{"compound": "BiCHf2", "space_group": "P63/mmc, #194", "method": "r²SCAN", "electrons per atom (filled shells, Hf 5d)": 3.0, "electrons per atom (filled shells, C 2p)": 3.3, "band centre from the Fermi level (filled shells, C 2p) [eV]": -3.98, "electrons per atom (filled shells, Bi 6s)": 1.7, "band centre from the Fermi level (filled shells, Bi 6s) [eV]": -11.80, "electrons per atom (filled shells, Bi 6p)": 3.4}
{"compound": "MgMnPt2", "space_group": "P4/mmm, #123", "method": "r²SCAN", "electrons per atom (filled shells, Mn 3d)": 5.5, "band centre from the Fermi level (filled shells, Mn 3d) [eV]": -3.01, "electrons per atom (filled shells, Pt 5d)": 9.3, "band centre from the Fermi level (filled shells, Pt 5d) [eV]": -3.41}
{"compound": "C31H24N9O", "space_group": "P1, #1", "method": "r2SCAN+rVV10", "electrons per atom (filled shells, N 2p)": 3.4, "band centre from the valence band top (filled shells, N 2p) [eV]": -4.39}
{"compound": "Ni2RbSe3", "space_group": "R-3m, #166", "method": "r²SCAN", "electrons per atom (filled shells, Rb 4p)": 6.0, "band centre from the valence band top (filled shells, Rb 4p) [eV]": -11.50, "electrons per atom (filled shells, Ni 3d)": 8.7, "band centre from the valence band top (filled shells, Ni 3d) [eV]": -1.47, "electrons per atom (filled shells, Se 4p)": 4.6, "band centre from the valence band top (filled shells, Se 4p) [eV]": -3.09}